crystal	symmetry	measured	theory	remark	formation enthalpy [eV atom⁻¹]
trigonal SnMg₇S₆Se₂	P3m1	-	r²SCAN	-	-1.40
Zr3IrCoNiAl3	P-62m	-	SevenNet-0 (machine-learned potential)	-	-0.72
tetragonal ditantalum silicide	I4/mcm	formation enthalpy = -126.4 kJ/mol (tetragonal)	RPA@r2SCAN	-	-0.56
triclinic MgGa₂SSe₃	P1	-	HSE06	-	-0.95
Au2MgSiSeTe3	P1	-	LDA	doubtful: it includes the strain energy of another functional's geometry	-0.18
tetragonal VSiSe	P4/nmm	-	LDA	doubtful: it includes the strain energy of another functional's geometry	-0.52
orthorhombic Mn₂Al₃Ga₃	Cmm2	-	PET-OMat-S (machine-learned potential)	-	-0.13
tetragonal Ni₆InSb	P4/mmm	-	HSE06	doubtful: it includes the strain energy of another functional's geometry	-0.11
monoclinic ZrPt₂S₂Se₄	Cm	-	r2SCAN+rVV10	doubtful: it includes the strain energy of another functional's geometry	-0.84
W2N3Cl3	Pm	-	MACE-MPA-0 (machine-learned potential)	doubtful: it includes the strain energy of another functional's geometry	-0.37
In2Se	P-3m1	-	r²SCAN	doubtful: it includes the strain energy of another functional's geometry	-0.38
Ba4IrS6	R-3c	-	GGA-PBEsol	-	-1.63
Mg3In2Sn3	Immm	-	r²SCAN	-	-0.05
monoclinic Ru₇In₃	C2/m	-	r2SCAN+SOC	doubtful: it includes the strain energy of another functional's geometry	0.26
orthorhombic Co₃Ni₃GeSi₅	Pmm2	-	r²SCAN	doubtful: it includes the strain energy of another functional's geometry	-0.31
ZrRh6Al	P4/mmm	-	mBEEF	doubtful: it includes the strain energy of another functional's geometry	-0.68
monoclinic MnRh₂Pt₆	C2/m	-	SevenNet-0 (machine-learned potential)	not the ground state	-0.09
triclinic Cu₂HgSiSeTe₃	P1	-	PET-OMAD-S (machine-learned potential)	-	-0.05
monoclinic Cu₂HgTiSeTe₃	Cm	-	HSE06	doubtful: it includes the strain energy of another functional's geometry	-0.43
tetragonal NiCu₆Al	P4/mmm	-	MACE-MPA-0 (machine-learned potential)	-	-0.09
tetragonal Hf₅TiRh₄	P4/mmm	-	GGA-PBEsol	-	-0.70
trigonal AuCuBr₆	P3̄	-	r²SCAN	-	-0.25
tetragonal FePdNi₂N	P4/mmm	-	GGA-PBEsol	-	-0.13
tetragonal HfTi₂Cu	P4/mmm	-	RPA@PBEsol	doubtful: it includes the strain energy of another functional's geometry	-0.03